{"formula": "L21 Fe2MnSi", "case": "point defect Pb_{Mn}, on 1 of 8 sublattice sites", "xc": "MS-B86bl", "remark": "doubtful: it includes the strain energy of another functional's geometry", "energy of substitution [eV]": 3.80}
{"formula": "NbMo5Pt2 intermetallic", "sg": "P-4m2", "case": "point defect Pd_{Pt}, on 1 of 8 sublattice sites", "xc": "rVV10", "remark": "doubtful: it includes the strain energy of another functional's geometry", "energy of substitution [eV]": 0.74}
{"formula": "Rh8Pt3 intermetallic", "sg": "C2/m", "case": "point defect Au_{Rh} (site 1 of 4), on 1 of 24 sublattice sites", "xc": "AM05", "remark": "doubtful: it includes the strain energy of another functional's geometry", "energy of substitution [eV]": 0.64}
{"formula": "YRu2GeP", "sg": "I4mm", "case": "Ni substituting for Ru, 1 in 10", "xc": "DFT-PBEsol", "energy of substitution [eV]": 0.30}